Calculated properties

| crystal | symmetry | case | functional | result |
|---|---|---|---|---|
| L10 CoPt | P4/mmm | Ir substituting for Pt, 12.5% Ir | TM | near-Fermi-level density of states (DOS, window half-width ≈ 0.4 eV) 1.065 states/eV per atom; DOS spin polarization near E<sub>F</sub> -43.28 %; total spin magnetic moment of the cell 18.28 μ_B; largest local magnetic moment (spin contribution) 1.918 μ_B |
| Hf<sub>3</sub>Si<sub>2</sub> | P4/mbm, #127 | neutral hafnium self-interstitial, 30-site supercell | r2SCAN+SOC | near-Fermi-level density of states (DOS, window half-width ≈ 0.4 eV) 0.466 states/eV per atom |
| Ca2ScRh7P3 | I-4m2 | La substituting for Ca, 1 in 4 | r2SCAN meta-GGA | near-Fermi-level density of states (DOS, window half-width ≈ 0.4 eV) 0.579 states/eV per atom |
| V<sub>7</sub>Ge | Pm-3, #200 | germanium-site indium, 1 of 4 replaced | r2SCAN meta-GGA | near-Fermi-level density of states (DOS, window half-width ≈ 0.4 eV) 1.027 states/eV per atom |
| ordered Sr<sub>0.25</sub>Ca<sub>0.75</sub>Ag | Pmm2, #25 | - | r2SCAN meta-GGA | near-Fermi-level density of states (DOS, window half-width ≈ 0.4 eV) 0.533 states/eV per atom |
| ZrPd<sub>14</sub>In | P4/mmm, #123 | neutral indium antisite on the palladium site (site 3 of 5), 32-site supercell | r2SCAN meta-GGA | near-Fermi-level density of states (DOS, window half-width ≈ 0.4 eV) 0.840 states/eV per atom |
| NaCl-type ScSe | - | scandium-site tantalum, 1 of 16 replaced | r2SCAN+SOC | near-Fermi-level density of states (DOS, window half-width ≈ 0.4 eV) 0.596 states/eV per atom |
| MgZn2-type KAg<sub>2</sub> | - | - | DFT (PBEsol) | near-Fermi-level density of states (DOS, window half-width ≈ 0.4 eV) 0.299 states/eV per atom |
| Sc2BiS | R-3m | Cl substituting for S, 1 in 7 | r2SCAN+rVV10 | near-Fermi-level density of states (DOS, window half-width ≈ 0.4 eV) 0.463 states/eV per atom |
| Mg2Au3Ag4 | C2/m | - | AM05 | near-Fermi-level density of states (DOS, window half-width ≈ 0.4 eV) 0.274 states/eV per atom |
| Zr<sub>3</sub>TaN<sub>2</sub> | Cmcm, #63 | neutral oxygen in an interstitial position, 24-site supercell | vdW-DF3-opt2 | near-Fermi-level density of states (DOS, window half-width ≈ 0.4 eV) 0.463 states/eV per atom |
| Sr<sub>2</sub>AuZn<sub>3</sub> | Fmmm, #69 | neutral missing zinc atom (site 1 of 2), 36-site supercell | DFT (PBEsol) | near-Fermi-level density of states (DOS, window half-width ≈ 0.4 eV) 0.607 states/eV per atom |